DFT results

trigonal AcGeIrO$_6$ (P-31c), 193Ir Mössbauer parameters | r2SCAN | chemical isomer shift of Ir relative to iridium metal: -0.06 mm/s
tetragonal CaTaIr$_2$Al (I-4m2), 193Ir Mössbauer parameters | r2SCAN | chemical isomer shift of Ir relative to iridium metal: 2.31 mm/s
triclinic Ca$_2$AgIrO$_6$ (P1), 193Ir Mössbauer parameters | r2SCAN | chemical isomer shift of Ir relative to iridium metal: 0.91 mm/s
Sr4Ir2Ga3 (C2/m), 193Ir Mössbauer spectrum | r2SCAN | chemical isomer shift of Ir relative to iridium metal: 0.62 mm/s
monoclinic La$_8$Rh$_2$IrPt (P2/m), 193Ir Mössbauer parameters | r2SCAN | chemical isomer shift of Ir relative to iridium metal: 3.75 mm/s
SrIrF6·2H2O (P21/c), 193Ir Mössbauer spectrum | r2SCAN | chemical isomer shift of Ir relative to iridium metal: -1.70 mm/s
tetragonal Rb$_4$IrO$_4$ (I4/m), 193Ir Mössbauer parameters | r2SCAN | chemical isomer shift of Ir relative to iridium metal: 1.65 mm/s
orthorhombic SrIrSn$_2$ (Cmcm), 193Ir Mössbauer parameters | r2SCAN | chemical isomer shift of Ir relative to iridium metal: -0.18 mm/s
monoclinic IrSbS$_4$ (C2/m), 193Ir Mössbauer parameters | r2SCAN+rVV10 | chemical isomer shift of Ir relative to iridium metal: -0.64 mm/s
orthorhombic Ca$_2$RhIrGe$_4$ (Amm2), 193Ir Mössbauer parameters | r2SCAN | chemical isomer shift of Ir relative to iridium metal: 0.26 mm/s
NaIrF6 (C2/m), 193Ir Mössbauer spectrum | r2SCAN | chemical isomer shift of Ir relative to iridium metal: -0.42 mm/s
orthorhombic VIrGa (Cmcm), 193Ir Mössbauer parameters | r2SCAN | chemical isomer shift of Ir relative to iridium metal: 0.25 mm/s